Simulation summary

Compound  Space group  Functional  Remark  Heat of formation [eV atom⁻¹]
CH3Br  #14  SOGGA11  doubtful: it includes the strain energy of another functional's geometry  -0.06